1. Li4SrN2 in I41/amd: PBEsol (remark: doubtful) mean electronic relative permittivity 6.453, mean lattice thermal conductivity at 300 K 7.654 W/(m K), lattice thermal conductivity across the c axis at 300 K 9.932 W/(m K), lattice thermal conductivity along the c axis at 300 K 3.098 W/(m K), mean lattice thermal conductivity at 300 K with a single isotope of each element 7.869 W/(m K), long-wavelength refractive index (mean over directions) 2.540
2. CsRb5OTe2 in Cm: PBEsol mean electronic relative permittivity 4.292, long-wavelength refractive index (mean over directions) 2.072
3. Mg2Zn4S5Te in P3: r2SCAN mean electronic relative permittivity 5.187, long-wavelength refractive index (mean over directions) 2.277, birefringence (extraordinary less ordinary index) -0.008
4. RbGaF3 in P-1: PBEsol mean electronic relative permittivity 2.243, long-wavelength refractive index (mean over directions) 1.498